| Crystal | Symmetry | System | Theory | Remark | Result |
|---|---|---|---|---|---|
| amorphous SiO2 with 4.1 OH per nm² | - | band of the O-H stretch of hydrogen-bonded OH bonded to Si (one mode per cell) at the reacting site after the step O-H* + HfCl4 → O-HfCl3* + HCl, 1.5 nm² cell | rev-vdW-DF2 | one small patch, and a learned potential made the glass; the product may have lower forms | ⟨d⟩ of the stretching bonds 0.988 Å |
| amorphous multicomponent oxide with In, Ga and Zn cations in a mole ratio of 1:1:2 | - | O atom (bonded to 2 In and 2 Zn; 3.66 Å from the defect) at an O vacancy (charge 0; the missing O was bonded to 3 In and 1 Zn; nearest metals In at 1.8 Å, Zn at 1.8 Å, In at 2.2 Å, In at 2.9 Å and Zn at 3.7 Å) | LAK on r2SCAN geometries | such values missed their lab check; a learned potential made the glass | nuclear quadrupole coupling constant C_Q of ¹⁷O 1.96 MHz |
| SrTiO3 perovskite | - | (111) film clamped to the lattice of BaSnO3, space group Cc, pseudocubic axes a ≤ b ≤ c | PBEsol on r2SCAN+rVV10 geometries | this method missed its lab check | electronic dielectric constant along a 5.25; ion-clamped dielectric constant along b 5.36; ε^∞_cc 5.37 |
| an isolated pair of neutral F and Ba atoms | - | lowest electronic state found, the interaction energy over the bare nuclei's repulsion | scalar-relativistic r2SCAN | not checked against measurements | screening function of the repulsive pair potential at 1.8 Å -0.00123 |
| dissociation of adsorbed N2 into 2 adsorbed N atoms on Rh(111) at a Cl precoverage of 7.0 nm⁻² | - | lateral cell area: 1.01 nm² | RPBE//rev-vdW-DF2 | not checked against measurements | reaction energy E_rxn, non-interacting separate adsorbates 1.95 eV |
| Al3Nb | I4/mmm | Al_i, TiAl3 prototype, Pearson symbol tI8 | r2SCAN meta-GGA | not checked against measurements | migration volume along c 4.5 Å³; effective attempt frequency from the Vineyard formula, c direction 4.1 THz; modulus of the saddle-point imaginary phonon frequency for c-axis migration 4.3 THz |
| bcc W | - | vacancy-assisted diffusion of substitutional Ru on W sites, path: the lowest for long-range travel | r2SCAN meta-GGA | the same calculation in PBEsol missed its lab check | migration volume ΔVm = ∂Em/∂P 0.5 Å³; strain derivative of the migration barrier for biaxial strain in the (110) plane (tensile positive), minimum over orientations -87 meV/%; highest slope of migration energy vs. tensile biaxial strain in the (110) plane among hop orientations 37 meV/%; minimum strain derivative of the migration barrier over orientations, uniaxial stress along [100] (tensile strain positive) -24 meV/%; max. dE_m/dε over orientations (uniaxial stress ∥ [100], tensile ε > 0) 5 meV/% |
| gaseous CClBr | - | name: bromochloromethylene | ωB97X-D3(BJ) | - | energy of zero-point vibrations 0.108 eV |